We ran r2SCAN on BiSbTe₃ [R3m] and found that its electronic dielectric constant is 29.45. When chalcopyrite BeSiAs₂ is calculated with r2SCANh, the electronic dielectric constant is 9.15, the frequency of the lowest-lying optic mode at the zone centre is 131 cm⁻¹ and the maximum zone-center phonon frequency with LO-TO splitting is 561 cm⁻¹. We ran r2SCANh on Pr2Ti2O5S2 [I4/mmm] and found that its electronic dielectric constant is 5.76, its frequency of the lowest-lying optic mode at the zone centre is 47 cm⁻¹ and its maximum zone-center phonon frequency with LO-TO splitting is 1051 cm⁻¹. We ran HSE06 on BaSrY4O8 [Pmc21] and found that its electronic dielectric constant is 3.74, its frequency of the lowest-lying optic mode at the zone centre is 59 cm⁻¹ and its maximum zone-center phonon frequency with LO-TO splitting is 637 cm⁻¹. When thallium iron molybdenum oxide (TlFeMo₂O₈) [P3̄] is calculated with HSE06, on the structure from r2SCAN+U, the electronic dielectric constant is 3.65. We ran r2SCAN0 on strontium gold oxide (SrAu₂O₄) [I4₁/a] and found that its electronic dielectric constant is 5.05, its frequency of the lowest-lying optic mode at the zone centre is 109 cm⁻¹ and its maximum zone-center phonon frequency with LO-TO splitting is 737 cm⁻¹. We ran r2SCANh on rubidium azide [P4/mmm] and found that its electronic dielectric constant is 2.35, its frequency of the lowest-lying optic mode at the zone centre is 94 cm⁻¹ and its maximum zone-center phonon frequency with LO-TO splitting is 2256 cm⁻¹. We ran r2SCANh on hafnium tin oxide (Hf₃SnO₈) [P1] and found that its electronic dielectric constant is 4.26, its frequency of the lowest-lying optic mode at the zone centre is 104 cm⁻¹ and its maximum zone-center phonon frequency with LO-TO splitting is 792 cm⁻¹. When Bi12GeO20 [I23] is calculated with r2SCAN, the electronic dielectric constant is 5.67, the lowest optical phonon frequency is 45 cm⁻¹ and the maximum zone-center phonon frequency with LO-TO splitting is 709 cm⁻¹. We ran r2SCAN on calcite calcium carbonate [R3̄c] and found that its electronic dielectric constant is 2.63, its frequency of the lowest-lying optic mode at the zone centre is 98 cm⁻¹, its maximum zone-center phonon frequency with LO-TO splitting is 1560 cm⁻¹ and its average frequency ω_avg of the polar lattice vibrations is 134 cm⁻¹. Experimentally, it has an electronic permittivity of 2.182 (calcite, along c, extrapolated from visible refractive index, refractive index dispersion). When Ca(BrO₃)₂·H₂O [P2₁/c] is calculated with r2SCAN0, the electronic dielectric constant is 2.63, the frequency of the lowest-lying optic mode at the zone centre is 42 cm⁻¹ and the maximum zone-center phonon frequency with LO-TO splitting is 3811 cm⁻¹. When copper metavanadate [P1̄] is calculated with HSE06, on the structure from r2SCAN+U, the electronic dielectric constant is 4.50. We ran HSE06 on Mg₃Se₂S [Cc] and found that its electronic dielectric constant is 4.10, its frequency of the lowest-lying optic mode at the zone centre is 63 cm⁻¹ and its maximum zone-center phonon frequency with LO-TO splitting is 384 cm⁻¹. We ran r2SCAN on ScCa₂SbO₆ [P2₁/c] and found that its electronic dielectric constant is 3.89, its frequency of the lowest-lying optic mode at the zone centre is 115 cm⁻¹, its maximum zone-center phonon frequency with LO-TO splitting is 752 cm⁻¹ and its average frequency ω_avg of the polar lattice vibrations is 212 cm⁻¹. When barium dititanate [Pnma] is calculated with r2SCANh, the electronic dielectric constant is 4.16, the frequency of the lowest-lying optic mode at the zone centre is 69 cm⁻¹ and the maximum zone-center phonon frequency with LO-TO splitting is 931 cm⁻¹. We ran HSE06, on the structure from r2SCAN+U on CoCu₂SiO₅ [C2/m] and found that its electronic dielectric constant is 3.55.